When w-AlN (stress-free, uniform polarization reversal through the layered hexagonal structure) is calculated with r²SCAN+rVV10 (remark: not checked against measurements), the switching barrier is 226.2 meV per formula unit.

We ran LC-ωPBE-D3(BJ)/SMD//B3LYP-D4 with no outer waters on the aqueous conversion of [Si(C3H2O4)(C3H3O4)(OH)(H2O)2] (octahedral, singlet, ligand bound by 3 carboxyl O, protonated at carboxyl O) to [Si(C3H2O4)2(H2O)2] (octahedral, singlet, ligand bound by 4 carboxyl O) (balanced by liquid water; ligand, in any protonation state: malonate) (remark: not checked against measurements) and found that its standard Gibbs energy change at 25 °C is -11.7 kJ/mol.

When gaseous Si(CH2SiMe3)Cl3⁺ (doublet, cation of: trichloro(trimethylsilylmethyl)silane) is calculated with ωB97X-D3(BJ), the Hirshfeld charge on the central Si atom is 0.38 e, the Hirshfeld charge on the trimethylsilylmethyl ligand is 0.76 e, the least positive Hirshfeld charge on one Cl atom is -0.05 e, the most positive Hirshfeld charge on one Cl atom is -0.04 e, the Hirshfeld spin population on the central Si atom is 0.01 and the Hirshfeld spin population on the trimethylsilylmethyl ligand is 0.97.

When gaseous InH2(NH2) is calculated with PBE0-D3(BJ), the In-H distance (centre to ligand) is 1.713 Å, the In-N distance (centre to ligand) is 2.009 Å, the intrinsic atomic orbital charge on the central In is 0.73 e and the Bader charge on the central In is 1.26 e.

When gas-phase ligand exchange between TaI5 and Zn(C2H5)2 to form Ta(C2H5)I4 and Zn(C2H5)I is calculated with ωB97X-D3(BJ), the Ta-C distance (new bond in the first product) is 2.14 Å, the Ta-C Mayer bond order (new bond in the first product) is 1.07, the Hirshfeld charge on the Ta in the first product is 0.43 e, the Zn-I distance (new bond in the second product) is 2.42 Å, the Zn-I Mayer bond order (new bond in the second product) is 1.10 and the Hirshfeld charge on the Zn in the second product is 0.45 e.

We ran PBEsol on AuAl in P21/m, #11 (remark: not checked against measurements) and found that its squared Drude plasma energy (xx, along a) is 26.7 eV², its squared Drude plasma energy (yy, along b) is 36.3 eV² and its squared Drude plasma energy (zz) is 58.3 eV².

We ran ωB97X-D3(BJ) on gaseous MoPhF5⁻ (doublet, anion of: pentafluoro(phenyl)molybdenum) and found that its largest F-Mo-F angle is 176 degrees.

When Ge on Hf's site in HfSiO4 in I41/amd (charge -1, spin 1/2, about C2v symmetry, nucleus: Hf with 8 O at 2.10 to 2.26 Å, 6.59 Å from the atom with the most spin, mean of 4 alike) is calculated with PBEsol on HSE06 geometries (remark: this charge is never the stable one), the net spin on the atom (in its Voronoi cell) is 0.002 electrons.

When LaMg4Cu in P-62m, #189 (after r2SCAN structural relaxation) is calculated with r2SCAN, the mean Fermi velocity is 4.19 ×10⁵ m/s.

We ran r2SCAN on SiC in F-43m, #216 ([100] tensile deformation with full transverse and shear relaxation) and found that its transverse strain (perpendicular to the load and to [010], at 30% tensile strain) is -1.5 %, its transverse strain (perpendicular to the load and to [010], at 32.5% tensile strain) is -1.3 %, its transverse strain (perpendicular to the load and to [010], at 35% tensile strain) is -1.2 %, its transverse strain (perpendicular to the load and to [010], at 37.5% tensile strain) is -1.0 % and its transverse strain (perpendicular to the load and to [010], at 40% tensile strain) is -1.4 %.

When W at the Σ3 (111)[1-10] symmetric tilt grain boundary in fcc Rh (one solute atom per 0.75 nm²) is calculated with RPBE (remark: only its sign in r2SCAN was checked against measurements), the Rice-Wang change in the work of separation per solute atom (negative if embrittling) (solute at its most stable site on either fracture surface) is -0.29 eV.

When the ionizing collision of an electron with a free NbI4 molecule producing NbI3 + I⁺ + 2e is calculated with ωB97M-V//ωB97X-D3(BJ) (remark: not checked against measurements; includes a large, rough spin-orbit shift), the thermochemical threshold energy at 0 K is 12.91 eV.

When a Cl atom (bonded to Si, and to Ta of the surface) of intact adsorbed SiMe3Cl on distorted, bare (100) slab of cubic TaN (adsorption density 0.65 nm⁻²) is calculated with RPBE ΔSCF on r²SCAN+rVV10 geometries (remark: its lab check passed, but had no case like this; the thin slab distorts; the surface is metastable, as it has a lower form; the slab is probably too thin, so it may be 0.4 eV off; at best metastable, as a reacted form is lower; the hole is probably overscreened in this small cell), the core-level Cl 2p3/2 binding energy (from the Fermi level, calibrated to one measured line) is 201.20 eV.

When the F-43m GaAs host with magnesium incorporated at 3.7% of the gallium lattice positions (8.1×10²⁰ cm⁻³) (non-SOC calculation, ordered array of neutral impurities, host at its undoped r2SCAN lattice constants) is calculated with LAK on r²SCAN geometries (remark: not checked against measurements), the shift of the valence band edge on doping (aligned at the host's cores) is 0.072 eV, the spectral weight kept by the valence band edge is 96 %, the share of the valence band edge on Mg is 0.7 %, the shift of the conduction band edge on doping (aligned at the host's cores) is 0.060 eV, the spectral weight kept by the conduction band edge is 92 % and the share of the conduction band edge on Mg is 0.0 %.

When an O atom (bonded to 3 In and 1 Ga; 3.81 Å from the defect) at interstitial H (charge -1; as H on metal; nearest metals Zn at 1.7 Å, In at 1.9 Å, Zn at 2.7 Å, Ga at 2.9 Å and Zn at 3.4 Å) in amorphous In-Ga-Zn oxide (In:Ga:Zn = 1:1:2) is calculated with r2SCAN (remark: such values missed their lab check; a learned potential made the glass; usually not the lowest form at this charge; includes a lasting rearrangement of the glass; the sign means little, as η is near 1), the quadrupole coupling C_Q of ¹⁷O is 1.57 MHz and the field-gradient asymmetry η is 0.98.

When the gas-phase reaction Ti(iPr)Cl3 → TiHCl3 + propene is calculated with ωB97M(2)//PBE0-D3(BJ) (remark: not checked against measurements; the saddle lies below the separated products), the activation enthalpy at 298 K (one step) is 135.6 kJ/mol.